DFT results

| compound | space group | method | result |
|---|---|---|---|
| tetragonal BIr5NiSc2 | I4mm | r²SCAN | density 14.82 g/cm³; cohesive energy 6.83 eV/atom; states at Fermi level 0.46 per eV per atom |
| KNi3P2 | P63/mmc | r²SCAN | formation energy -0.51 eV/atom |
| CuF3 | R-3c | HSE | calculated band gap 3.66 eV |
| rhombohedral Ba2HfO6Th | R-3 | r²SCAN | volume 16.4 Å³/atom |
| cubic IrMg2Sn | F-43m | GGA-PBE | magnetic moment 0.00 μB/atom |
| trigonal O6Pd2Te | P312 | r²SCAN | formation energy -0.69 eV/atom |
| orthorhombic BCd2K2P3 | Cmcm | r²SCAN | shear modulus 17 GPa; Young's modulus 45 GPa |
| orthorhombic BBe3F3O3 | Cmc21 | r²SCAN | volume 12.9 Å³/atom |